DFT results

We ran DFT-r2SCAN on bcc Mo Σ3 (112)[1-10] symmetric tilt grain boundary containing Bi solute (substituting for Mo 1.4 Å from the boundary plane, one solute atom per 0.73 nm²) (remark: this method missed its lab check) and found that its segregation energy from a substitutional site in bulk Mo (negative if bound) is -0.46 eV.
When Zn-segregated Mo(110)/TiN(001) coincidence interface (substituting for Mo 3.2 Å from the interface plane, one solute atom per 0.84 nm², matched at 12:10 surface cells, rotated by 26.2°, TiN strained by -1.9% and -4.1%) is calculated with DFT-r2SCAN (remark: not checked against measurements; an idealized interface, with no sites tried inside the TiN), the segregation energy from a substitutional site in bulk Mo (negative if bound) is -0.11 eV.